DFT results

When a two-dimensional (2D) nanosheet of GeBiSbTe4 in R3m, rhombohedral (2 monolayers) is calculated with rev-vdW-DF2 (remark: doubtful), the ionization potential is 4.93 eV. We ran PET-OMat-S (machine-learned potential) on substitutional germanium on the carbon site in TiMo3C2N2 in P-3m1, trigonal (on 1 of 8 sublattice sites) and found that its substitution energy is 3.37 eV.